Calculated properties

At the TM level, orthorhombic Li2SnTe3 [Imm2] shows a formation energy of -0.58 eV per atom.